Calculations on InAl2NAs2 in Immm, No. 71 with PBEsol yield a lowest Γ-point phonon frequency excluding acoustic modes (imaginary reported as negative) of 69.08 cm^-1.